First-principles data

Q: What does GGA-PBEsol give for WSnTe2Se2 [P-1]?
A: The enthalpy of formation is -0.15 eV per atom.